DFT results

Q: What does r2SCAN give for ScNi₂B₂C (space group I4/mmm) (spin-orbit: if heavy)?
A: The logarithmic mean energy of the phonons that couple in r2SCAN, with any correction for spin-orbit coupling is 22.3 meV, the London penetration depth without defects in r2SCAN, with any correction for spin-orbit coupling is 65 nm, the coherence length without defects in r2SCAN, with any correction for spin-orbit coupling is 8 nm, the spread of the superconducting gap over the Fermi surface in r2SCAN, with any correction for spin-orbit coupling is 66 %, the product of λ and the phonons' mean square energy in r2SCAN, with any correction for spin-orbit coupling is 1602 meV² and the depairing current density without defects is 287 MA/cm².

Task: estimate the r2SCAN result for TiNb₂Mo₃Ga₂ (space group C2) (spin-orbit: if heavy).
Answer: logarithmic mean energy of the phonons that couple in r2SCAN, with any correction for spin-orbit coupling 16.6 meV, London penetration depth without defects in r2SCAN, with any correction for spin-orbit coupling 97 nm, coherence length without defects in r2SCAN, with any correction for spin-orbit coupling 7 nm, spread of the superconducting gap over the Fermi surface in r2SCAN, with any correction for spin-orbit coupling 43 %, product of λ and the phonons' mean square energy in r2SCAN, with any correction for spin-orbit coupling 444 meV² and depairing current density without defects 149 MA/cm²

Q: What does r2SCAN give for La₆MgIn (space group Fm3̄m) (spin-orbit: if heavy)?
A: The logarithmic mean energy of the phonons that couple in r2SCAN, with any correction for spin-orbit coupling is 5.2 meV, the London penetration depth without defects in r2SCAN, with any correction for spin-orbit coupling is 95 nm, the coherence length without defects in r2SCAN, with any correction for spin-orbit coupling is 16 nm, the spread of the superconducting gap over the Fermi surface in r2SCAN, with any correction for spin-orbit coupling is 20 % and the product of λ and the phonons' mean square energy in r2SCAN, with any correction for spin-orbit coupling is 74 meV².

Q: What does r2SCAN give for Nb19Ge5 (space group Pmmm) (spin-orbit: if heavy)?
A: The logarithmic mean energy of the phonons that couple in r2SCAN, with any correction for spin-orbit coupling is 17.5 meV, the London penetration depth without defects in r2SCAN, with any correction for spin-orbit coupling is 130 nm, the coherence length without defects in r2SCAN, with any correction for spin-orbit coupling is 4 nm, the spread of the superconducting gap over the Fermi surface in r2SCAN, with any correction for spin-orbit coupling is 33 % and the product of λ and the phonons' mean square energy in r2SCAN, with any correction for spin-orbit coupling is 526 meV².